Computed values

| formula | space group | case | method | remark | computed energy gap [eV] | observed |
|---|---|---|---|---|---|---|
| tetragonal Cu₅Pt₃ | P4mm, #99 | - | HSE06 | - | 0.00 | - |
| V2TiZr2N5 | R3m | - | PBEsol | - | 0.00 | - |
| monoclinic SnPdAg₂ | P2₁/m, #11 | +4.5% shear strain between [010] and [100] | r2SCAN | - | 0.00 | - |
| orthorhombic TaS₂ | Fmm2, #42 | on the lattice of TaSe2 | r²SCAN+D3(BJ) | - | 0.00 | - |
| tetragonal PdPt₄MgSb | P4/mmm, #123 | +1.5% biaxial strain in the (001) plane | HSE06 | - | 0.00 | - |
| monoclinic Sn₂Zn₂Sr | P2₁/m, #11 | - | r2SCAN | - | 0.00 | - |
| rhombohedral PbRb₂Se₂O₈ | R3̄m, #166 | - | GW (G0W0 from HSE06) | - | 6.64 | - |
| triclinic ordered Ba₀.₅Sr₀.₅CuO₄ | P1, #1 | - | GW (G0W0 from r²SCAN) | - | 1.94 | - |
| monoclinic Pt₂MoSe₄Te₂ | Cm, #8 | - | HSE06 | - | 0.00 | - |
| tetragonal Cu₈V | I4/mmm, #139 | - | HISS | not the ground state | 0.00 | - |
| InS | I4/mmm | at 1.5 GPa | HSE06 | - | 0.67 | InS (orthorhombic, Pnnm) at ambient pressure: band gap = 1.9 eV |
| monoclinic Al₂Mg₃P₄ | C2/c, #15 | at 6 GPa | HSE06 | - | 1.82 | - |
| hexagonal NbLiO₂ | P6₃/mmc, #194 | -3% uniaxial strain along [1-100] | B3PW91 | - | 2.65 | - |
| C6H14Cl2N2O2Zn | P-1 | at 3 GPa | RS-DDH | - | 7.22 | - |
| monoclinic C₁₄H₂₄N₂NiO₁₅P₄ | C2/c, #15 | at 1.5 GPa | rVV10 | - | 2.15 | - |
| Be2SnPbPAs3 | P1 | - | HSE06 | - | 0.61 | - |